DFT results

According to r2SCAN+rVV10, Al/P co-substituted Pca2₁ HfO$_2$ (Al on 3.12% of cation sites, P on 3.12% of cation sites) (no applied stress, one SQS realization with cell contents Hf$_{30}$AlPO$_{64}$) (remark: a more distorted form of the stress-free polar phase is lower) has a volume per cation site of 33.11 Å³ and a mean polar displacement of the anions from their fluorite sites of 0.242 Å.
At the r2SCAN+rVV10 level, polar orthorhombic (Pca21) Hf0.5Zr0.5O2 with Ti on 12.5% of the cation sites (clamped to the polar phase's (001) plane at +2% biaxial strain, in its own lowest orientation, one quasi-random Hf14Zr14Ti4O64 cell) shows a volume per cation site of 33.73 Å³ and a mean in-plane stress (positive if tensile) of 4.3 GPa.
At the r2SCAN+rVV10 level, vacancy-compensated Tb-doped Pca2₁ HfO$_2$, Tb on 18.8% of cation sites and vacancies on 4.69% of O sites (no applied stress, one SQS realization with cell contents Hf$_{26}$Tb$_6$O$_{61}$) (remark: the polar phase is strongly distorted) shows a volume per cation site of 34.17 Å³ and a mean polar displacement of the anions from their fluorite sites of 0.189 Å.
At the r2SCAN+rVV10 level, vacancy-compensated Eu-doped Pca2₁ HfO$_2$, Eu on 18.8% of cation sites and vacancies on 4.69% of O sites (no applied stress, one SQS realization with cell contents Hf$_{26}$Eu$_6$O$_{61}$) (remark: the polar phase is strongly distorted; a more distorted form of the stress-free polar phase is lower) shows a volume per cation site of 34.58 Å³ and a mean polar displacement of the anions from their fluorite sites of 0.185 Å.
According to r2SCAN+rVV10, HfO$_2$ in the orthorhombic Pbcn structure with 6.25% Y on the cation sublattice and 1.56% charge-compensating vacancies on the O sublattice (on a (001) polar-phase template at -2% epitaxial strain, in its own energetically favored orientation, one Hf$_{30}$Y$_2$O$_{63}$ quasirandom configuration) has a volume per cation site of 36.01 Å³ and a mean in-plane stress (positive if tensile) of -3.2 GPa.
At the r2SCAN+rVV10 level, ZrO$_2$ in the polar orthorhombic Pca2_1 structure with Sc replacing 6.25% of the cations and O vacancies on 1.56% (compensating) and 3.12% (uncompensated) of the O sites (zero pressure, single Zr$_{30}$Sc$_2$O$_{61}$ SQS realization, uniform (no nucleation or domain walls) switching through the tetragonal phase) shows a volume per cation site (at the transition state) of 33.76 Å³ and a theoretical band gap (at the transition state) of 1.35 eV.
According to r2SCAN+rVV10, zinc blende GaN co-doped with 4.17% Mg and 4.17% Ge on the cation sites (no applied stress, one SQS realization with cell contents Ga$_{44}$Mg$_2$Ge$_2$N$_{48}$) has a volume per cation site of 22.70 Å³.
According to r2SCAN+rVV10, vacancy-compensated Sc-doped Pca2₁ ZrO$_2$, Sc on 12.5% of cation sites and vacancies on 3.12% of O sites (on a (111) polar-phase template at 0% epitaxial strain, in its own energetically favored orientation, one Zr$_{28}$Sc$_4$O$_{62}$ quasirandom configuration) (remark: the best-oriented polar phase is strongly distorted) has a volume per cation site of 33.84 Å³ and a mean in-plane stress (positive if tensile) of 0.4 GPa.
At the r2SCAN+rVV10 level, vacancy-compensated Sc-doped Pca2₁ HfO$_2$, Sc on 6.25% of cation sites and vacancies on 1.56% of O sites (ε = -3% (biaxial), (111) film, Hf$_{30}$Sc$_2$O$_{63}$ SQS supercell, uniform P reversal along the tetragonal-mediated path) shows a volume per cation site (at the transition state) of 32.60 Å³ and a theoretical band gap (at the transition state) of 4.28 eV.
At the r2SCAN+rVV10 level, antipolar orthorhombic Pbca ZrO$_2$ with a lanthanum cation fraction of 6.25% and a compensating oxygen-vacancy concentration of 1.56% of O sites (on a (001) polar-phase template at +2% epitaxial strain, in its own energetically favored orientation, one Zr$_{30}$La$_2$O$_{63}$ quasirandom configuration) shows a volume per cation site of 34.95 Å³ and a mean in-plane stress (positive if tensile) of 6.2 GPa.
At the r2SCAN+rVV10 level, polar Pca2₁ ZrO$_2$ with anion-site N at 3.12% and charge-compensating O vacancies at 1.56% of the O sites ((001) film, -2% biaxial, Zr$_{32}$O$_{61}$N$_2$ cell, uniform switching via Pbcm (O across cation planes)) shows a volume per cation site (at the transition state) of 32.97 Å³ and a theoretical band gap (at the transition state) of 3.28 eV.
At the r2SCAN+rVV10 level, HfO$_2$:Sn (Pca2₁, Sn on 6.25% of cation sites) (on a (111) polar-phase template at +2% epitaxial strain, in its own energetically favored orientation, one Hf$_{30}$Sn$_2$O$_{64}$ quasirandom configuration) shows a volume per cation site of 33.92 Å³ and a mean in-plane stress (positive if tensile) of 6.2 GPa.
According to r2SCAN+rVV10, polar orthorhombic (Pca21) Hf0.5Zr0.5O2 with Sn on 6.25% of the cation sites ((001) film at -2% biaxial strain, one quasi-random Hf15Zr15Sn2O64 cell, uniform polarization reversal with oxygen crossing the cation planes, through Pbcm) has a volume per cation site (at the transition state) of 32.18 Å³ and a theoretical band gap (at the transition state) of 4.48 eV.
According to r2SCAN+rVV10, tetragonal (P42/nmc) HfO2 with N on 3.12% of the anion sites and compensating vacancies on 1.56% of the O sites (clamped to the polar phase's (001) plane at -2% biaxial strain, in its own lowest orientation, Hf32O61N2 cell) (remark: the tetragonal cell is distorted, and is tetragonal only on average) has a volume per cation site of 32.68 Å³ and a mean in-plane stress (positive if tensile) of -5.2 GPa.
At the r2SCAN+rVV10 level, vacancy-compensated Lu-doped Pca2₁ Hf$_{0.5}$Zr$_{0.5}$O$_2$, Lu on 6.25% of cation sites and vacancies on 1.56% of O sites ((001)-oriented film at 0% epitaxial strain, biaxial, one Hf$_{15}$Zr$_{15}$Lu$_2$O$_{63}$ special quasirandom structure, uniform switching in which polar layers become spacers and vice versa) shows a volume per cation site (at the transition state) of 33.77 Å³ and a theoretical band gap (at the transition state) of 4.12 eV.
At the r2SCAN+rVV10 level, polar Pca2₁ Hf$_{0.5}$Zr$_{0.5}$O$_2$ with anion-site N at 3.12% and charge-compensating O vacancies at 1.56% of the O sites ((111) film, -2% biaxial strain, one Hf$_{16}$Zr$_{16}$O$_{61}$N$_2$ SQS) shows a volume per cation site of 32.92 Å³, a mean polar displacement of the anions from their fluorite sites of 0.280 Å and a mean in-plane stress (positive if tensile) of -7.8 GPa.
At the r2SCAN+rVV10 level, ZnO (wurtzite), Sc content 12.5% of cation sites, compensating cation vacancies 6.25% of cation sites (fully relaxed, one Zn$_{39}$Sc$_6$O$_{48}$ SQS, uniform switching through the layered hexagonal (P6_3/mmc) structure) shows a volume per cation site (at the transition state) of 22.81 Å³, a c/a ratio (at the transition state) of 1.311 and a theoretical band gap (at the transition state) of 1.83 eV.
At the r2SCAN+rVV10 level, vacancy-compensated In-doped Pca2₁ ZrO$_2$, In on 6.25% of cation sites and vacancies on 1.56% of O sites ((111) film, +2% biaxial strain, Zr$_{30}$In$_2$O$_{63}$ SQS cell, homogeneous polarization switching via Pbcm with O crossing the cation planes) shows a volume per cation site (at the transition state) of 34.39 Å³ and a theoretical band gap (at the transition state) of 3.79 eV.
At the r2SCAN+rVV10 level, O-doped wurtzite Al$_{0.75}$Sc$_{0.25}$N with O on 6.25% of anion sites and charge-compensating vacancies on 2.08% of cation sites (biaxially strained (+2%) (0001) film, single Al$_{35}$Sc$_{12}$N$_{45}$O$_3$ SQS, coherent polarization reversal through the layered hexagonal phase) shows a volume per cation site (at the transition state) of 20.43 Å³, a c/a ratio (at the transition state) of 1.330 and a theoretical band gap (at the transition state) of 2.29 eV.
According to r2SCAN+rVV10, tetragonal (P42/nmc) Hf0.5Zr0.5O2 with Se on 1.56% of the anion sites (stress-free, one quasi-random Hf16Zr16O63Se cell) (remark: the tetragonal cell is distorted, and is tetragonal only on average) has a volume per cation site of 34.19 Å³.
According to r2SCAN+rVV10, zinc blende AlN co-doped with 8.33% Ga and 8.33% La on the cation sites (no applied stress, one SQS realization with cell contents Al$_{40}$Ga$_4$La$_4$N$_{48}$) has a volume per cation site of 22.37 Å³.
At the r2SCAN+rVV10 level, wurtzite GaN alloyed with Zn and Zr at 8.33% and 8.33% of the cation sites, respectively ((0001) film, +2% biaxial strain, one Ga$_{40}$Zn$_4$Zr$_4$N$_{48}$ SQS, lowest-barrier unconstrained switching path found, 48 f.u.) shows a volume per cation site (at the transition state) of 24.19 Å³, a c/a ratio (at the transition state) of 1.572 and a theoretical band gap (at the transition state) of 1.70 eV.
According to r2SCAN+rVV10, wurtzite GaN alloyed with Be and Sn at 12.5% and 12.5% of the cation sites, respectively (fully relaxed, one Ga$_{36}$Be$_6$Sn$_6$N$_{48}$ SQS, uniform switching through the layered hexagonal (P6_3/mmc) structure) has a volume per cation site (at the transition state) of 22.53 Å³, a c/a ratio (at the transition state) of 1.475 and a theoretical band gap (at the transition state) of 0.89 eV.
According to r2SCAN+rVV10, polar orthorhombic (Pca21) HfO2 with Al on 12.5% of the cation sites and Mo on 6.25% of the cation sites (stress-free, one quasi-random Hf26Al4Mo2O64 cell, lowest unconstrained path found for polarization reversal in 32 formula units) (remark: the saddle is unconfirmed) has a volume per cation site (at the transition state) of 33.05 Å³ and a theoretical band gap (at the transition state) of 2.08 eV.